DFT results

Compound & Space group & System & Method & Remark & Result \\
\hline
Na$_{2}$CdPb & No. 216 & - & DFT-PBEsol & - & DOS near E$_{F}$ (about ±0.2 eV) 0.215 states/eV per atom; Fermi velocity averaged over the Fermi surface 6.904 10⁵ m/s \\
Ti$_{2}$SiGe & No. 12 & - & DFT (LDA) & - & DOS near E$_{F}$ (about ±0.2 eV) 0.568 states/eV per atom; Fermi velocity averaged over the Fermi surface 3.362 10⁵ m/s \\
GaNbSi$_{2}$ & No. 4 & (001)-oriented surface, 15.0 Å film & DFT-PBE & - & DOS near E$_{F}$ (about ±0.2 eV) 0.373 states/eV per atom \\
SrCu$_{2}$Sb$_{2}$ & No. 129 & (100)-oriented surface, 9.0 Å film & DFT-r2SCAN & - & DOS near E$_{F}$ (about ±0.2 eV) 0.418 states/eV per atom \\
TaReSi$_{4}$ & No. 12 & (100)-oriented surface, 4.0 Å film & WC & - & DOS near E$_{F}$ (about ±0.2 eV) 0.975 states/eV per atom \\
W$_{3}$Mo$_{2}$ & No. 12 & (100)-oriented surface, 6.5 Å film & DFT-PBE & - & DOS near E$_{F}$ (about ±0.2 eV) 1.026 states/eV per atom \\
TaWO$_{4}$ & No. 65 & - & DFT-PBE & doubtful & DOS near E$_{F}$ (about ±0.2 eV) 0.448 states/eV per atom \\
alpha-iron & - & (001)-oriented surface, 9.8 Å film & optB88-vdW & - & DOS near E$_{F}$ (about ±0.2 eV) 1.256 states/eV per atom; spin polarization ratio near the Fermi energy -6.41 %; largest on-site spin moment 2.834 Bohr magnetons \\